Crystal; System; Theory; Remark; Result
Si-I; nearest-neighbor C_{Si}–C_{Si} pair, total magnetic moment 0 μB for q = 0 and 1 μB for q = -1; DFT-HSE06; "the spin is unsure; may be a broken-symmetry spin state; the pair isn't bound at some charges; such values missed their lab check"; "full width at half maximum of the emission band at 0 K for electron capture at charge 0 0.10 eV; FWHM at 0 K of the luminescence from hole capture by a centre of charge -1 0.13 eV"
argutite (GeO2); point defect Ga_{Ge}, charge 0, spin 1/2, about Cs symmetry, nucleus: Ge with 6 O at 1.83 to 2.00 Å, 2.0 Å from the atom with the most spin; DD-PBE0 on HSE06 geometries; the sign means little, as η is near 1; CQ(⁷³Ge) 18.7 MHz